crystal & symmetry & method & result \\
\hline
CuBiTe$_{2}$ & No. 62 & r²SCAN+rVV10 & bulk modulus 42 GPa \\
CuPdHf$_{4}$ & No. 123 & r²SCAN & middle principal plasma frequency normalised by the highest 1; planar-surface α$_{s}$ 42 %; T$_{vis}$ (daylight, 10 nm thick film) 20 %; Q$_{LSP}$ (−ε′/ε″) at 633 nm 0.00; reflectivity at 633 nm 53 %; polarization-dependent reflectance difference (633 nm) 5 points \\
PdSr & No. 221 & r²SCAN & shear modulus of elasticity 21 GPa; Young's modulus 54 GPa \\
IrZnSr$_{2}$O$_{6}$(213) & No. 87 & r²SCAN & surface formation energy 1.18 J/m2 \\